r²SCAN run on VNiSi2 in P21 finished: atomic volume = 12 Å^3/atom
r2SCAN+rVV10 run on Li2BaTe2 in Pnma finished: atomic volume = 29 Å^3/atom
r²SCAN run on Mg3Fe2CuGe3 in P4/nmm finished: atomic volume = 16 Å^3/atom
r²SCAN run on SrFe2Si2 in I4/mmm finished: atomic volume = 17 Å^3/atom
r2SCAN+rVV10 run on AuSnF3 in P21 finished: atomic volume = 16 Å^3/atom
r2SCAN+rVV10 run on Nb2SeS2 in P-3m1 finished: atomic volume = 20 Å^3/atom
r2SCAN+rVV10 run on Mn4Fe3Sb3 in Amm2 finished: atomic volume = 17 Å^3/atom
r2SCAN+U run on HgNi3O4 in Pmmm finished: atomic volume = 11 Å^3/atom